Simulation summary

| Crystal | Symmetry | Theory | Result |
|---|---|---|---|
| La2 Mg3 Pd2 | C2/m | r2SCAN | reflectance at a wavelength of 450 nm 52 %; reflectance at a wavelength of 550 nm 62 %; reflectance at a wavelength of 633 nm 64 %; reflectance at a wavelength of 650 nm 64 % |
| Bi10 Mo3 O24 | C2 | r2SCAN | elastic stiffness constant C44 35.1 GPa; elastic stiffness constant C55 30.2 GPa; elastic stiffness constant C66 29.2 GPa; elastic stiffness constant C15 10.2 GPa; elastic stiffness constant C25 -3.6 GPa; elastic stiffness constant C35 1.6 GPa |